{"compound": "intergranular diffusion of B along the Σ5 (310)[001] symmetrical tilt boundary in fcc Rh", "method": "RPBE", "remark": "the same calculation in r2SCAN missed its lab check", "energy of the substitutional B above the most stable state of B there [eV]": 1.30, "energy of the interstitial B above the most stable state of B there [eV]": 0.00}